Calculated properties

r2SCAN predicts that the Ba-Sr-Ca-Mg compound Ba$_2$SrCa$_7$Mg$_2$ in I4mm, tetragonal has a formation energy of 0.00 eV/atom.
PBEsol predicts that Ba$_3$SSe$_2$ in P$\bar{3}$m1, trigonal has a formation energy of -2.10 eV/atom.